Computed values

compound; space group; theory; result
monoclinic H8O8PtSr2; P21/c; r2SCAN; "Vzz at the Sr nucleus -6.33 ×10²¹ V/m²; Sr quadrupolar asymmetry parameter ηQ 0.63; unsigned quadrupole coupling constant (QCC) of Sr 46.7 MHz; highest Sr NQR frequency 7.53 MHz"
monoclinic GeInS4Y; P21; r²SCAN+rVV10; "m* of holes at 14° from the c-axis 0.35 m₀; mh* (14° from a*) 1.0 m₀; hole effective mass along [010] 3.3 m₀"
monoclinic AsBiF8; P21/m; r²SCAN+rVV10; "n-type DOS effective mass 1.0 m₀; CB effective density of states at 300 K 2.6e+19 cm⁻³; energy of the next conduction band above the lowest one 0.57 eV; hole effective mass 5.5 m₀; mdh* 5.9 m₀; valence band effective density of states Nv at 300 K 3.6e+20 cm⁻³"
Sn3W(PO4)6; R3; r2SCAN; "ab-plane effective electron mass 18 m₀; electron effective mass along the c axis 23 m₀"
monoclinic Ca2Cl2HgO2; C2/m; r²SCAN + spin-orbit coupling; r2SCAN-calculated gap including spin-orbit effects 3.83 eV
trigonal Ga2Ni4V3; P-3m1; r2SCAN; E_f -0.28 eV atom⁻¹
triclinic C11H13NO3S; P-1; r²SCAN+rVV10; computed min. direct gap 3.83 eV
monoclinic ClCoSe; P21/m; r²SCAN+rVV10 shifted to the HSE06 gap; "refractive index in the long-wavelength limit 2.77; electronic contribution to the dielectric constant 7.67; n at 589 nm 3.10; zero-frequency electronic birefringence Δn(0) 0.435; optical anisotropy Δn (589 nm) 0.555; direct optical absorption onset E_onset at 1 μm⁻¹ 2.67 eV"